Simulation summary

Task: estimate the r2SCAN meta-GGA result for BaCd₂O₃ (space group P-3m1).
Answer: elongation of the equilibrium crystal shape 1.427, equilibrium morphology flatness 1, percentage of total facet area from the dominant form in the equilibrium morphology 57 %, weighted surface energy of the Wulff shape 0.37 J/m^2, formation energy of a 5 nm nanoparticle -1.623 eV atom⁻¹ and equilibrium morphology sphericity 0.87

Task: estimate the r2SCAN meta-GGA result for LaCu₄AsP₂ (space group P4/nmm).
Answer: ρ 6.90 g/cm^3, ΔE vs. competing phases 39 meV atom⁻¹, cohesion energy 4.17 eV atom⁻¹ and DOS(E_F) 0.15 per eV per atom

Task: estimate the r²SCAN+rVV10 result for Ca₁₆Mg₇ReBi₁₆ (space group P1).
Answer: mean atomic volume 31 Å^3/atom

Task: estimate the r2SCAN meta-GGA result for Zr₃Sn₂S₈ (space group C2/m).
Answer: calculated VBM–CBM gap 0.7 eV

Q: What does r2SCAN meta-GGA give for In₈W(PF₆)₇F₆ (space group P-1) (remark: the magnetic order is undecided)?
A: The maximum atomic magnetic moment μ_max is 0.42 μ_B, the magnetic polarization J is 0.01 T and the energy advantage of parallel spin alignment over the best alternative arrangement is 0.0 meV per magnetic atom.

Task: estimate the r2SCAN meta-GGA result for Ca5Al2Si2N8 (space group Pbcn).
Answer: ρ 3.21 g/cm^3, ΔE vs. competing phases -12 meV atom⁻¹ and cohesion energy 5.26 eV atom⁻¹

Task: estimate the r2SCAN meta-GGA result for PbZrO₄ (space group I4₁/a).
Answer: ρ 8.24 g/cm^3, ΔE vs. competing phases 47 meV atom⁻¹ and cohesion energy 5.62 eV atom⁻¹

Q: What does r2SCAN meta-GGA give for NiFe2Se4 (space group C2/m)?
A: The enthalpy of formation is -0.3 eV atom⁻¹.